First-principles data

According to r2SCAN+D3(BJ), a sheet of Hf₂ZrS₄Te₂ (space group C2/m, #12) (1 layer) has a mean nearest-neighbour (NN) spacing of 2.617 Å, a separation of the outermost nuclei along the surface normal of 3.740 Å, an a-axis length of 6.511 Å and a b of 11.27 Å.
According to GGA-PBE, the (010) face of In₃AlGaN₂As₃ (space group Cm, #8) (7.8 Å film) has a mean nearest-neighbour (NN) spacing of 2.165 Å, a geometric slab thickness excluding atomic radii of 7.178 Å and a minimum nearest-neighbour distance of 1.802 Å.
At the PBE+D3(BJ) level, a sheet of GaTe (space group R3m, #160) (3 layers) shows a mean nearest-neighbour (NN) spacing of 2.564 Å, a separation of the outermost nuclei along the surface normal of 21.61 Å and a mean interlayer distance of 8.300 Å.
At the GGA-PBEsol level, the (001) face of Ru₂GaBi (space group P2₁, #4) (10.1 Å film) shows a mean nearest-neighbour (NN) spacing of 2.567 Å, a geometric slab thickness excluding atomic radii of 9.106 Å and a minimum nearest-neighbour distance of 2.482 Å.
According to GGA-PBEsol, the (110) face of rocksalt ZrN (space group Fm-3m, #225) (9.7 Å film) has a mean nearest-neighbour (NN) spacing of 2.200 Å, a geometric slab thickness excluding atomic radii of 7.888 Å and a minimum nearest-neighbour distance of 2.158 Å.
According to GGA-PBEsol, the (110) face of B2 AuMg (space group Pm-3m, #221) (18.4 Å film) has a mean nearest-neighbour (NN) spacing of 2.799 Å, a geometric slab thickness excluding atomic radii of 16.26 Å and a minimum nearest-neighbour distance of 2.749 Å.
According to r2SCAN+D3(BJ), a sheet of In₃Se₂S (space group Cm, #8) (1 layer) has a mean nearest-neighbour (NN) spacing of 2.594 Å, a separation of the outermost nuclei along the surface normal of 5.405 Å, an a-axis length of 3.968 Å and a b of 20.58 Å.
At the PBE+D3(BJ) level, a sheet of GaB3N3As (space group Cm) (1 layer) shows a mean nearest-neighbour (NN) spacing of 1.568 Å, a separation of the outermost nuclei along the surface normal of 3.703 Å, an a-axis length of 2.845 Å and a b of 5.088 Å.
At the GGA-PBEsol level, the (001) face of ZnSnO₃ (space group C2/m, #12) (11.8 Å film) shows a mean nearest-neighbour (NN) spacing of 1.945 Å, a geometric slab thickness excluding atomic radii of 10.57 Å and a minimum nearest-neighbour distance of 1.867 Å.
According to GGA-PBEsol, the (11-20) face of CdZnO₂ (space group R3m, #160) (6.7 Å film) has a mean nearest-neighbour (NN) spacing of 1.953 Å, a geometric slab thickness excluding atomic radii of 5.447 Å and a minimum nearest-neighbour distance of 1.854 Å.
According to r²SCAN, the (110) face of BN (space group F-43m, #216) (11.5 Å film) has a mean nearest-neighbour (NN) spacing of 1.528 Å, a geometric slab thickness excluding atomic radii of 10.21 Å and a minimum nearest-neighbour distance of 1.453 Å.
At the GGA-PBE level, the (10-10) face of TiTaAlC (space group P-3m1, #164) (13.3 Å film) shows a mean nearest-neighbour (NN) spacing of 2.295 Å, a geometric slab thickness excluding atomic radii of 12.01 Å and a minimum nearest-neighbour distance of 2.040 Å.
According to GGA-PBEsol, the (100) face of HfTiO₄ (space group Pmma, #51) (3.9 Å film) has a mean nearest-neighbour (NN) spacing of 1.898 Å, a geometric slab thickness excluding atomic radii of 2.410 Å and a minimum nearest-neighbour distance of 1.775 Å.
According to PBE+D3(BJ), a sheet of BiSbI6 (space group R3) (1 layer) has a mean nearest-neighbour (NN) spacing of 3.045 Å, a separation of the outermost nuclei along the surface normal of 3.610 Å and an a-axis length of 7.475 Å.
At the GGA-PBEsol level, the (001) face of gamma-TiCu (17.5 Å film) shows a mean nearest-neighbour (NN) spacing of 2.563 Å, a geometric slab thickness excluding atomic radii of 15.71 Å and a minimum nearest-neighbour distance of 2.527 Å.
At the rev-vdW-DF2 level, a sheet of GeBiSbTe4 (space group R3m) (2 layers) shows a mean nearest-neighbour (NN) spacing of 3.005 Å, a separation of the outermost nuclei along the surface normal of 25.15 Å and a mean interlayer distance of 13.98 Å.
At the GGA-PBEsol level, a (0001) film of Sc₂O₃ (about 7 Å thick, with S for the outermost O) shows a mean nearest-neighbour (NN) spacing of 2.320 Å, a separation of the outermost nuclei along the surface normal of 6.041 Å and a distance from a substituted site to the nearest host atom in the film of 2.369 Å.
At the PBE+D3(BJ) level, a sheet of CdTeMoO₆ (space group P-42₁m, #113) (2 layers) shows a mean nearest-neighbour (NN) spacing of 1.867 Å, a separation of the outermost nuclei along the surface normal of 16.99 Å and a mean interlayer distance of 9.116 Å.
According to GGA-PBEsol, the (101) face of ThCr2Si2-type BaRu₂As₂ (space group I4/mmm, #139) (3.9 Å film) has a mean nearest-neighbour (NN) spacing of 2.592 Å, a geometric slab thickness excluding atomic radii of 2.929 Å and a minimum nearest-neighbour distance of 2.348 Å.
According to LDA, the (11-20) face of Li₅TlIn (space group R3m, #160) (6.8 Å film) has a mean nearest-neighbour (NN) spacing of 2.657 Å, a geometric slab thickness excluding atomic radii of 4.714 Å and a minimum nearest-neighbour distance of 2.580 Å.
According to GGA-PBEsol, the (0001) face of phenacite-type Ge₃N₄ (4.6 Å film) has a mean nearest-neighbour (NN) spacing of 1.804 Å, a geometric slab thickness excluding atomic radii of 3.875 Å and a minimum nearest-neighbour distance of 1.750 Å.
At the GGA-PBEsol level, the (11-20) face of MoGeC₂ (space group P3m1, #156) (4.8 Å film) shows a mean nearest-neighbour (NN) spacing of 1.963 Å, a geometric slab thickness excluding atomic radii of 3.272 Å and a minimum nearest-neighbour distance of 1.913 Å.
At the GGA-PBEsol level, the (100) face of KLaTi₂O₆ (space group I-42m, #121) (10.9 Å film) shows a mean nearest-neighbour (NN) spacing of 1.989 Å, a geometric slab thickness excluding atomic radii of 10.25 Å and a minimum nearest-neighbour distance of 1.767 Å.
According to GGA-PBE, the (001) face of Nb₄N₅ (space group I4/m, #87) (6.4 Å film) has a mean nearest-neighbour (NN) spacing of 2.063 Å, a geometric slab thickness excluding atomic radii of 4.763 Å and a minimum nearest-neighbour distance of 1.995 Å.
At the GGA-PBEsol level, the (001) surface of Ru (space group Fm-3m) (20.7 Å film) shows a mean nearest-neighbour (NN) spacing of 2.620 Å, a geometric slab thickness excluding atomic radii of 18.67 Å and a minimum nearest-neighbour distance of 2.578 Å.
According to GGA-PBEsol, the (11-20) surface of HfMoN2 (space group P-6m2) (8.8 Å film) has a mean nearest-neighbour (NN) spacing of 2.105 Å, a geometric slab thickness excluding atomic radii of 7.510 Å and a minimum nearest-neighbour distance of 1.998 Å.
According to GGA-PBE, the (100) surface of TiNbGe2Si2 (space group C2) (8.6 Å film) has a mean nearest-neighbour (NN) spacing of 2.595 Å, a geometric slab thickness excluding atomic radii of 7.030 Å and a minimum nearest-neighbour distance of 2.563 Å.
According to GGA-PBE, the (110) face of AgCuNiSn (space group F-43m, #216) (4.4 Å film) has a mean nearest-neighbour (NN) spacing of 2.618 Å, a geometric slab thickness excluding atomic radii of 2.911 Å and a minimum nearest-neighbour distance of 2.584 Å.
At the GGA-PBE level, the (10-11) face of hexagonal GeSb₂Te₄ (space group R-3m, #166) (11.2 Å film) shows a mean nearest-neighbour (NN) spacing of 2.883 Å, a geometric slab thickness excluding atomic radii of 11.52 Å and a minimum nearest-neighbour distance of 2.726 Å.
At the GGA-PBEsol level, the (110) surface of zinc-blende GaBi (space group F-43m) (13.4 Å film) shows a mean nearest-neighbour (NN) spacing of 2.732 Å, a geometric slab thickness excluding atomic radii of 11.79 Å and a minimum nearest-neighbour distance of 2.718 Å.
According to PBE+D3(BJ), a sheet of Sb₂S₃ (space group C2/m, #12) (1 layer) has a mean nearest-neighbour (NN) spacing of 2.503 Å, a separation of the outermost nuclei along the surface normal of 6.651 Å, an a-axis length of 3.785 Å and a b of 13.95 Å.
According to GGA-PBEsol, the (111) face of Pd (13.4 Å film) has a mean nearest-neighbour (NN) spacing of 2.737 Å, a geometric slab thickness excluding atomic radii of 11.20 Å and a minimum nearest-neighbour distance of 2.735 Å.